Computed values

Q: What does LAK on r²SCAN geometries give for an In atom (neighbours O at 2.07, 2.14, 2.17, 2.22 and 2.34 Å; H at 1.82 Å; nearest metal In at 3.17 Å; 1.82 Å from the defect) at interstitial H (charge -1; as H on metal; nearest metals In at 1.8 Å, In at 1.9 Å, Zn at 2.2 Å, Zn at 3.5 Å and In at 3.5 Å) in amorphous In-Zn oxide (In:Zn = 5:1) (remark: such values missed their lab check, which had only other elements; a learned potential made the glass; usually not the lowest form at this charge)?
A: The C_Q (e²qQ/h) of ¹¹⁵In is 142 MHz and the EFG asymmetry parameter η is 0.59.

Q: What does LAK on r²SCAN geometries give for an In atom (bonded to 5 O; to 6 O without the defect; 2.18 Å from the defect) at an O vacancy (charge 0; the missing O was bonded to 3 In and 1 Ga; nearest metals Ga at 1.5 Å, In at 2.2 Å, In at 2.2 Å, In at 2.8 Å and In at 3.6 Å) in amorphous multicomponent oxide with In, Ga and Zn cations in a mole ratio of 10:1:1 (remark: such values missed their lab check, which had only other elements; a learned potential made the glass; the structure isn't a minimum in HSE06; includes a lasting rearrangement of the glass)?
A: The C_Q (e²qQ/h) of ¹¹⁵In is -200 MHz.